P42/mmc PtS(101) on Fm-3m CaF2(111) was studied in r2SCAN+rVV10, where its W_sep equals 0.60 J m⁻², its shortest nearest-neighbour distance across the interface equals 2.07 Å and its interfacial dipole energy equals 0.98 eV.

Within r2SCAN+rVV10 with HSE06 band edges, GaTe on SnS2 (remark: this method failed a lab check: barrier for holes) is found to have a VBO (bottom layer − the top layer) of -1.713 eV.

V3B2 deposited on InGaP2(001) was studied in r2SCAN with HSE06 band edges (remark: this method failed its lab check), where its electron injection barrier equals 0.80 eV and its hole injection barrier equals 0.94 eV.

TiN(001) on PtCoO2(11−20) (delafossite structure) was studied in r2SCAN+rVV10, where its film–substrate separation equals 1.92 Å.

Within r2SCAN+rVV10 with HSE06 band edges, F-43m BN(110) on a P-4m2 HgCdTe2(001) [zincblende (100)] substrate is found to have a VBO (film − the substrate) of -3.08 eV and a CBO (film − the substrate) of 2.28 eV.

Ca3W on amorphous Al2O3 was studied in r2SCAN (remark: a learned potential made the glass), where its separated-electrode WF equals 2.749 eV.

Zr in place of Ni at the interface of NiSi2(111) on Si(111), type A (1.95×10¹⁴ per cm²) was studied in r2SCAN (remark: another sort of site lies lower; an idealized interface; this method failed its lab check), where its energy to transfer the dopant from the NiSi2 interior to the interface equals -0.98 eV and its n-type SBH modulation by the interfacial dopant, relative to the undoped contact equals -0.34 eV.

a film of Fm-3m CoSi2(110) on P42/mnm MgF2(110) was studied in r2SCAN+rVV10, where its shortest nearest-neighbour distance across the interface equals 2.17 Å and its interfacial dipole energy equals 0.21 eV.

Within r2SCAN+rVV10, a film of Ti(0001) on β-YF3-structured YF3(111) (remark: this method failed a lab check: a work of adhesion's change between two substrates) is found to have a W_sep of 1.28 J m⁻², a work of adhesion (limited to the metal's work of cohesion) of 1.28 J m⁻² and a contact angle (CA) of 118 deg.

ZrB2 deposited on SiGe(110) was studied in r2SCAN, where its interface energy equals 1.36 J m⁻².

a film of Pb(111) on C40-structured TaSi2(10−11) was studied in r2SCAN+rVV10, where its W_sep equals 1.43 J m⁻², its work of adhesion (limited to the metal's work of cohesion) equals 0.93 J m⁻², its contact angle (CA) equals 0 deg and its film–substrate separation equals 1.92 Å.

the β-Al0.5Ga1.5O3/β-Al1.25Ga0.75O3 interface, coherently strained to (−201)-oriented β-Al1.25Ga0.75O3 was studied in a dielectric-dependent hybrid + SOC, where its CBO (second layer − the first layer) equals 0.748 eV, its calculated band gap of the first layer equals 5.701 eV and its calculated band gap of the second layer equals 6.704 eV.